Ga2Te5 (C2/m) (temperature: 600, bands: hse06, carriers: holes, doping: 19) was studied in phonons at Γ and the response to a field (r2SCAN+rVV10), where its static permittivity, as AMSET was given it equals 30.4 and its polar phonon's effective energy equals 17 meV.
ordered Cd0.5Zn0.5Sb (P21/c) (temperature: 600, bands: hse06, carriers: electrons, doping: 19) was studied in phonons at Γ and the response to a field (r2SCAN+rVV10), where its static permittivity, as AMSET was given it equals 29.0 and its polar phonon's effective energy equals 11 meV.
Within phonons at Γ and the response to a field (r2SCAN+rVV10), Ba3Bi4 (P213) (temperature: 300, bands: hse06, carriers: holes, doping: 19) is found to have a static permittivity, as AMSET was given it of 21.8 and a polar phonon's effective energy of 11 meV.